* TiN(111) + 1 ML O (next-layer N sites) + 1/3 ML H (on O), bis(acetylacetonato)dioxomolybdenum adsorbed, 1.62 nm² supercell, gas pressure 10 Pa: transition-state theory on rev-vdW-DF2//r2SCAN+rVV10 (remark: not checked against measurements; includes a rearrangement of the surface) log10 θ_eq of the intact molecule at 250 °C, neglecting reactions -4.4
* clean tungsten (110) surface, reaction Hf(OiPr)4 → Hf(OiPr)3* + OiPr* (Hf(OiPr)4 = tetraisopropoxohafnium) at a full inhibitor layer of aniline (bound by aniline → C6H6N* + ½ H2; 2.7 per nm²), 1.48 nm² supercell, gas pressure 10 Pa: transition-state theory on r2SCAN+rVV10 (remark: not checked against measurements; the product can fall back, so it assumes a further step that takes 1 s; with estimated vibrations) log10(r_net / s⁻¹) per site at 150 °C, competing reactions neglected -9.4, log10(r_net / s⁻¹) per site at 250 °C, competing reactions neglected -11.1, log10(r_net / s⁻¹) per site at 350 °C, competing reactions neglected -12.3
* clean ruthenium (0001) surface, reaction Ru(acac)3 → C15H20O6Ru* + H* (by C-H scission; Ru(acac)3 = tris(acetylacetonato)ruthenium), in-plane cell area 1.57 nm²: rev-vdW-DF2//r2SCAN+rVV10 (remark: not checked against measurements) reaction energy with the products still adsorbed and the surface annealed, referenced to the separated reactants -3.70 eV
* amorphous HfO2 with 6.7 OH per nm², reaction [C5H13O2Si]* + MoCl5 → Cl* + [C5H13O2Si]MoCl4* at a full inhibitor layer of trimethoxy(propyl)silane (bound by Si(nPr)(OMe)3 + H* → SiC5H13O2* + CH4O; 2.5 per nm²), 1.19 nm² cell: r2SCAN+rVV10 (remark: not checked against measurements; its electronic state is in doubt; one patch of a glass that a learned potential made) energy of the adsorbed products relative to the separated reactants 0.33 eV
* a-SiO₂ with an OH site density of 4.1 sites/nm², reaction [C7H5O2]* + MoCl5 → Cl* + [C7H5O2]MoCl4 at a full inhibitor layer of benzoic acid (bound by PhCOOH + OH* → C7H5O2* + H2O; 3.4 per nm²), less one molecule per cell,, in-plane cell area 1.45 nm²: rev-vdW-DF2//r2SCAN+rVV10 (remark: not checked against measurements; one patch of a glass that a learned potential made; the slab has a lower form) apparent barrier (transition state vs. separated reactants) 0.94 eV, reaction barrier from the adsorbed state 2.11 eV, energy of the adsorbed products relative to the separated reactants -0.32 eV, reaction energy to the fully separated products, referenced to the separated reactants 0.16 eV
* clean copper (111) surface, reaction Ir(MeCp)(chd) → C12H14Ir* + H* (by C-H scission; Ir(MeCp)(chd) = (1,3-cyclohexadiene)(methylcyclopentadienyl)iridium), in-plane cell area 0.88 nm²: RPBE//r2SCAN+rVV10 (remark: r2SCAN+rVV10 missed its lab check on barriers) reaction barrier from the adsorbed state 1.78 eV, apparent barrier (transition state vs. separated reactants) 2.26 eV